Calculated properties

Br/Ge(100)-p(2×2) (bare surface, buckled dimers), coverage 0.78 per nm² by r²SCAN+rVV10 → shortest bond from adsorbate Br to surface Ge 2.35 Å